First-principles data

optB86b-vdW predicts that Zr5C2N3 (space group P-6m2, no. 187) has a formation energy of -1.1 eV per atom. BLYP gives Mg6Se5O (space group P31m, no. 157) a volume per atom of 25 Å³/atom. HSE06 gives MgIn2SnAs4 (space group I-42m, no. 121) ((001)-plane biaxial strain: +1.5%, cell clamped out of plane) a calculated VBM–CBM gap of 0.6 eV. PBEsol predicts that Be2CuAlTe4 (space group I-42m, no. 121) has an average electron effective mass of 0.38 mₑ. r2SCAN predicts that ZnO (space group P4_2/mnm, no. 136) (+2.4% uniaxial strain parallel to [001]) has a strain energy Es of 2.560 meV atom⁻¹ and an applied uniaxial stress (σ > 0 for tension) of 2.552 GPa. SevenNet-0 (machine-learned potential) gives Mg2BiSbO6 (space group R-3) a Hill shear modulus of 59.64 GPa, a VRH-averaged elastic modulus E of 153.2 GPa, a C11 of 225.2 GPa, a C12 of 80.87 GPa, a C13 of 68.68 GPa and a C33 of 183.5 GPa. PET-MAD-S 1.6 (machine-learned potential) gives In5PAs4 (space group Imm2, no. 44) a bulk elastic modulus of 57 GPa. LDA gives PbTe2 (space group Pnnm) a calculated direct band gap of 0.303 eV.